Computed values

1. thermal ALD, Co(tmeda)Cl2 → SiH4, Co on Co(0001), doses: 10 Pa for 2 s then 100 Pa for 10 s, with 5 s purges, tmeda: tetramethylethylenediamine: a mean-field microkinetic model on optB88-vdW//rev-vdW-DF2 (worse than guessing on published processes) (remark: this model missed its lab check; the model has no sink for the precursor's carbon, so any that stays limits growth; some by-products' volatility is assumed; saturation is unsure, as dense layers rebuild the surface; self-limited growth, with solid C favoured; not yet steady) net Co deposition per ALD cycle at 400 °C 10 atoms/nm²
2. thermal ALD of CoAl on Al/Co-terminated CoAl(110) from Co(Me-amd)2, then AlH3(N(CH3)3), doses: 10 Pa for 2 s then 100 Pa for 10 s, with 5 s purges, Me-amd: N,N'-dimethylacetamidinate: a mean-field microkinetic model on rev-vdW-DF2 (worse than guessing on published processes) (remark: this model missed its lab check; the model has no sink for the precursor's carbon, so any that stays limits growth; by-products leave only because the model's crowding weakens their binding; the cycles deposit an excess of the co-reactant's metal, with solid AlN favoured; the co-reactant alone keeps depositing its own metal) net Co deposition per ALD cycle at 100 °C 0.024 atoms/nm²